Computed values

Compound	Space group	System	Functional	Remark	Result
orthorhombic MoSi4Ti3	Pmmm, orthorhombic	neutral Mo on the Ti site (site 3 of 3), 32-atom supercell, -1.5% in-plane biaxial strain, (010)-oriented in the ordered crystal's frame	DFT (PBEsol)	-	mean outward relaxation of the nearest neighbours around the defect -0.006 Å; largest displacement of a host atom 0.064 Å
orthorhombic hafnium dioxide(001)	Pbca, orthorhombic	15.3 Å thick film	DFT (PBE)	-	mean nearest-neighbor separation 2.067 Å; z_max − z_min of the slab's atomic positions 14.48 Å; separation of the closest pair of atoms 1.965 Å
umangite (Cu3Se2)	-	Cl substituting for Se, with 25% chlorine	DFT (PBEsol)	-	a-axis length 6.347 Å; c lattice constant 4.232 Å; ⟨d⟩ from the doped site to its 6 NNs 2.553 Å; change in cell volume per atom 0.954 %
triclinic Sb4Sc2Se6Te3	P1, triclinic	-	r2SCAN+D3(BJ)	-	a-axis length 4.020 Å; lattice parameter b 10.87 Å; c lattice constant 10.88 Å
tetragonal MgO2Zn	P-4m2, tetragonal	Au substituting for Mg, with 12.5% gold	DFT (PBE)	-	a-axis length 3.287 Å; c lattice constant 4.635 Å; ⟨d⟩ from the doped site to its 4 NNs 2.275 Å; change in cell volume per atom 2.012 %
tetragonal AsLi2PZn2	P-4m2, tetragonal	-	DFT (PBE)	-	direction-averaged hole mass mh (harmonic mean) 0.166 m_0; highest Γ-point phonon frequency of the simulation cell 377.0 cm⁻¹; enthalpy of mixing ΔH_mix from the F-43m end members LiZnP and LiZnAs 5.282 meV/atom
hexagonal lead sulphide(11-20)	P63mc, hexagonal	6.2 Å thick film	revPBE	-	surface energy γ 0.39 J/m^2
wolfram	-	-	AM05	-	DOS near EF (about ±0.2 eV) 0.438 states/eV per atom; mean Fermi velocity ⟨vF⟩ 8.404 10⁵ m/s
GeSi4C	Cm	-	PET-MAD-S 1.6 (machine-learned potential)	-	volume per atom 16.7 Å3/atom
monoclinic Al2As6Ga3In	Pm, monoclinic	-	r2SCAN+D3(BJ)	doubtful: it includes the strain energy of another functional's geometry	enthalpy of mixing ΔH_mix from the Pm end members In2AlAs3 and Ga2AlAs3 11.36 meV/atom
A-type gadolinium(III) oxide(0001)	-	5.8 Å thick film	PET-OMat-S (machine-learned potential)	-	surface energy γ 0.70 J/m^2
orthorhombic HfN4Zr3	Cmmm, orthorhombic	-	DFT (PBE)	-	formation energy -1.75 eV atom⁻¹
monoclinic As3Ga2In3Sb2	Cm, monoclinic	neutral In on the Sb site (next to 3 Ga and 1 In), vs. pure elements, 30 atoms/cell	WC	doubtful: it includes the strain energy of another functional's geometry	defect formation enthalpy ΔHf 1.44 eV
orthorhombic Al2CoNi2(010)	Imm2, orthorhombic	5.3 Å thick film	EAM (force field)	-	surface energy γ 2.41 J/m^2
rhombohedral AlO3Ti	R3c, rhombohedral	-	DFT (PBEsol)	-	DOS near EF (about ±0.4 eV) 0.495 states/eV per atom; degree of spin polarisation around EF 91.62 %; highest spin magnetic moment among all atomic sites 0.679 μ_B
trigonal SSeSi	P3m1, trigonal	sheet, 1-layer	PBE+D3(BJ)	-	mean nearest-neighbor separation 2.374 Å; out-of-plane distance between the outermost atoms 2.761 Å; a-axis length 3.375 Å
orthorhombic CN3Ti4	Cmmm, orthorhombic	neutral Ti-site vacancy (next to 1 C and 5 N), vs. pure elements, 32 atoms/cell	DFT (PBEsol)	-	defect formation enthalpy ΔHf 4.59 eV
monoclinic gallium metaphosphate	Cc, monoclinic	-	MACE-MPA-0+D3(BJ) (machine-learned potential)	-	volume per atom 12.2 Å3/atom
MgZnTeSe	R3m	-	DFT (PBEsol)	doubtful: the cell and its end members may not have kept one structure	enthalpy of mixing ΔH_mix from the R3m end members MgZnSe2 and MgZnTe2 74.90 meV/atom
rhombohedral As3Ga5P2	R3m, rhombohedral	-	PBE+D3(BJ)	doubtful: it includes the strain energy of another functional's geometry	formation energy -0.34 eV atom⁻¹
FeSi-type manganese silicide(001)	-	9.0 Å thick film	DFT (PBEsol)	-	DOS near EF (about ±0.2 eV) 0.582 states/eV per atom; degree of spin polarisation around EF -35.40 %; highest spin magnetic moment among all atomic sites 2.770 μ_B
monoclinic Ge2Si5Sn3	Cm, monoclinic	Sb substituting for Si (site 5 of 5), with 20% antimony	DFT (PBEsol)	-	DOS near EF (about ±0.4 eV) 0.304 states/eV per atom
monoclinic KS2Sb(001)	C2/c, monoclinic	11.9 Å thick film	DFT (PBE)	-	ionization potential (IP) 4.78 eV
Li3Al2	R-3m	Zn substituting for Al, 7.14% Zn	PW91	-	DOS near EF (about ±0.4 eV) 0.205 states/eV per atom